Calculated properties

| crystal | system | functional | remark | Hill bulk modulus, B_H [GPa] | VRH shear modulus [GPa] |
|---|---|---|---|---|---|
| Hf₀.₅Zr₀.₅O₂ (polar orthorhombic, No. 29) doped with Al on 3.12% of cation sites and F on 1.56% of anion sites | fully relaxed, single Zr₁₆Hf₁₅AlO₆₃F SQS | DFT (LDA) | not checked against measurements | 224 | 111 |
| orthorhombic Pca2_1 ZrO₂ with Y and Ce on 12.5% and 6.25% of the cation sites and compensating V_O on 3.12% of the O sites | fully relaxed, single Zr₂₆Y₄Ce₂O₆₂ SQS | DFT (PBEsol) | not checked against measurements; the polar phase is strongly distorted | 189 | 81 |
| Pca2₁ HfO₂ with 18.8% Cr on cation sites, compensated by vacancies on 4.69% of O sites | fully relaxed, single Hf₂₆Cr₆O₆₁ SQS | DFT (PBEsol) | not checked against measurements; uncertain, as one strain is very soft | 162 | 79 |
| Pca2₁ ZrO₂ with 18.8% Yb on cation sites, compensated by vacancies on 4.69% of O sites | fully relaxed, single Zr₂₆Yb₆O₆₁ SQS | DFT (LDA) | not checked against measurements; the polar phase is strongly distorted | 210 | 86 |
| polar orthorhombic (Pca21) HfO2 with Si on 6.25% of the cation sites, with the dopants filling adjacent cation planes in turn, normal to the polar phase's b axis | stress-free, Hf30Si2O64 cell | DFT (r2SCAN) | not checked against measurements; the polar phase is strongly distorted; uncertain, as one strain is very soft | 193 | 70 |
| Ge-alloyed polar Pca2₁ Hf₀.₂₅Zr₀.₇₅O₂ with Ge on 6.25% of cation sites | fully relaxed, single Zr₂₃Hf₇Ge₂O₆₄ SQS | DFT (PBEsol) | not checked against measurements | 192 | 92 |
| polar orthorhombic (space group No. 29) Hf₀.₅Zr₀.₅O₂ with Mg on 3.12% of cation sites, compensating V_O on 1.56% and uncompensated V_O on 3.12% of O sites | fully relaxed, single Zr₁₆Hf₁₅MgO₆₁ SQS | DFT (LDA) | not checked against measurements | 220 | 102 |
| Hf₀.₅Zr₀.₅O₂, tetragonal, S.G. P42/nmc, 3.12% of cation sites occupied by Ti | fully relaxed, single Zr₁₆Hf₁₅TiO₆₄ SQS | r2SCAN+rVV10 | not checked against measurements | 196 | 63 |
| Ge-doped o-ZrO₂ (Pca2₁) at 12.5% cation substitution with clustered dopants | unstrained Zr₂₈Ge₄O₆₄ supercell | DFT (r2SCAN) | not checked against measurements; uncertain, as one strain is very soft | 184 | 82 |
| polar orthorhombic (Pca21) ZrO₂ with Y on 12.5% of the cation sites and Mo on 6.25% of the cation sites | fully relaxed, single Zr₂₆Y₄Mo₂O₆₄ SQS | hybrid DFT (HSE06) | not checked against measurements; uncertain, as one strain is very soft | 132 | 78 |
| tetragonal ZrO₂ (P42/nmc) whose cation sites are 12.5% Al and 6.25% Si and whose O sites are 3.12% vacant for charge compensation | fully relaxed, single Zr₂₆Al₄Si₂O₆₂ SQS | r2SCAN+rVV10 | not checked against measurements | 192 | 59 |
| polar orthorhombic (Pca21) HfO₂ with Si on 3.12% of the cation sites and Sn on 3.12% of the cation sites | fully relaxed, single Hf₃₀SiSnO₆₄ SQS | DFT (PBEsol) | not checked against measurements | 194 | 100 |
| HfO₂ (polar orthorhombic, No. 29) doped with Al on 6.25% of cation sites and F on 3.12% of anion sites | fully relaxed, single Hf₃₀Al₂O₆₂F₂ SQS | r2SCAN+rVV10 | not checked against measurements | 208 | 101 |
| Pca2_1 ZrO₂:Ge with 3.12% Ge on the cation sublattice and 1.56% uncompensated O vacancies on the O sublattice | fully relaxed, single Zr₃₁GeO₆₃ SQS | DFT (LDA) | not checked against measurements | 209 | 103 |
| monoclinic (P21/c) HfO₂ with Gd on 12.5% and Ti on 6.25% of cation sites and compensating vacancies on 3.12% of O sites | fully relaxed, single Hf₂₆Gd₄Ti₂O₆₂ SQS | r2SCAN+rVV10 | not checked against measurements | 158 | 89 |
| m-phase Hf₀.₅Zr₀.₅O₂ (P21/c) containing barium at 6.25% and tantalum at 12.5% of all cations | fully relaxed, single Hf₁₃Zr₁₃Ta₄Ba₂O₆₄ SQS | r2SCAN+rVV10 | not checked against measurements; the monoclinic phase is strongly distorted | 189 | 77 |
| ZrO₂ (polar orthorhombic, No. 29) doped with Gd on 6.25% of cation sites and F on 3.12% of anion sites | fully relaxed, single Zr₃₀Gd₂O₆₂F₂ SQS | DFT (LDA) | not checked against measurements | 220 | 104 |
| Mo-doped polar orthorhombic (Pca2_1) ZrO₂ with Mo on 12.5% of the cation sites and compensating vacancies on 6.25% of the cation sites | fully relaxed, single Zr₂₆Mo₄O₆₄ SQS | DFT (r2SCAN) | not checked against measurements; uncertain, as one strain is very soft | 147 | 65 |
| polar orthorhombic (Pca21) ZrO2 with Y on 18.8% of the cation sites and compensating vacancies on 4.69% of the O sites | stress-free, one quasi-random Zr26Y6O61 cell | DFT (PBEsol) | not checked against measurements; the polar phase is strongly distorted; a more distorted form of the stress-free polar phase is lower | 190 | 78 |
| polar orthorhombic (Pca21) Hf₀.₅Zr₀.₅O₂ with La on 12.5% of the cation sites and W on 6.25% of the cation sites | fully relaxed, single Hf₁₃Zr₁₃La₄W₂O₆₄ SQS | DFT (LDA) | not checked against measurements | 194 | 83 |
| m-phase HfO₂ (P21/c) containing scandium at 9.38% and phosphorus at 9.38% of all cations | fully relaxed, single Hf₂₆Sc₃P₃O₆₄ SQS | r2SCAN+rVV10 | not checked against measurements | 183 | 81 |
| Sn-alloyed polar Pca2₁ HfO₂ with Sn on 3.12% of cation sites | fully relaxed, single Hf₃₁SnO₆₄ SQS | DFT (r2SCAN) | not checked against measurements | 214 | 116 |
| polar orthorhombic (Pca21) HfO2 with Sc on 3.12% of the cation sites and H on 1.56% of the anion sites | stress-free, one quasi-random Hf31ScO63H cell | hybrid DFT (HSE06) | not checked against measurements | 219 | 117 |
| Pca2₁ ZrO₂ with 3.12% Ba on cation sites, compensated by vacancies on 1.56% of O sites | fully relaxed, single Zr₃₁BaO₆₃ SQS | hybrid DFT (HSE06) | not checked against measurements | 192 | 100 |
| monoclinic (P21/c) Hf0.5Zr0.5O2 with In on 12.5% of the cation sites and Nb on 12.5% of the cation sites | stress-free, one quasi-random Hf12Zr12In4Nb4O64 cell | r2SCAN+rVV10 | not checked against measurements | 161 | 89 |
| HfO₂ with the monoclinic P21/c structure, Dy acceptors on 18.8% of the cation sublattice, O-site vacancies (4.69%) providing charge compensation | fully relaxed, single Hf₂₆Dy₆O₆₁ SQS | r2SCAN+rVV10 | not checked against measurements | 186 | 89 |
| polar orthorhombic (Pca21) HfO2 with Al on 12.5% of the cation sites and compensating vacancies on 3.12% of the O sites, with the dopants filling adjacent cation planes in turn, normal to the polar phase's a axis | stress-free, Hf28Al4O62 cell | hybrid DFT (HSE06) | not checked against measurements; the polar phase is strongly distorted; uncertain, as one strain is very soft | 107 | 67 |
| ZrO₂ with the monoclinic P21/c structure, Be acceptors on 3.12% of the cation sublattice, O-site vacancies (1.56%) providing charge compensation | fully relaxed, single Zr₃₁BeO₆₃ SQS | r2SCAN+rVV10 | not checked against measurements | 179 | 88 |
| Pca2₁ HfO₂ with 6.25% Sm on cation sites, compensated by vacancies on 1.56% of O sites | fully relaxed, single Hf₃₀Sm₂O₆₃ SQS | DFT (LDA) | not checked against measurements | 225 | 109 |
| polar orthorhombic (Pca21) ZrO2 with La on 12.5% of the cation sites, Ti on 6.25% of the cation sites and compensating vacancies on 3.12% of the O sites | stress-free, one quasi-random Zr26La4Ti2O62 cell | r2SCAN+rVV10 | not checked against measurements; the polar phase is strongly distorted | 185 | 69 |
| Pca2₁ Hf₀.₅Zr₀.₅O₂ with 18.8% Tm on cation sites, compensated by vacancies on 4.69% of O sites | fully relaxed, single Hf₁₃Zr₁₃Tm₆O₆₁ SQS | DFT (PBEsol) | not checked against measurements; the polar phase is strongly distorted | 206 | 85 |
| Hf₀.₅Zr₀.₅O₂ with the monoclinic P21/c structure, Ni acceptors on 6.25% of the cation sublattice, O-site vacancies (3.12%) providing charge compensation | fully relaxed, single Hf₁₅Zr₁₅Ni₂O₆₂ SQS | r2SCAN+rVV10 | not checked against measurements | 188 | 91 |